First-principles data

At the r2SCAN level, Ca2GaSn2 (P4/mbm) shows a dNN(Ga–Sn) of 2.92 Å and a dNN(Ca–Sn) of 3.16 Å.